| Compound | Case | Method | Remark | Initial-state chemical shift of the O 1s binding energy from its mean in the defect-free film [eV] | ΔE$_{B}$(O 1s, initial state) with respect to the same site in the defect-free cell [eV] |
|---|---|---|---|---|---|
| reduced-density amorphous InGaZnO$_{4}$ (ρ = 4.75 g cm⁻³) | O atom (bonded to 2 Ga and 1 Zn; 3.67 Å from the defect) at interstitial H (charge +1; as a hydroxyl; nearest metals Ga at 2.4 Å, In at 2.6 Å, Zn at 2.8 Å, Ga at 3.2 Å and Zn at 3.3 Å) | r²SCAN | not checked against measurements; a learned potential made the glass; without the cell's charged background, about 0.2 eV higher per unit of positive charge; with the core hole its sign may differ | 0.11 | 0.38 |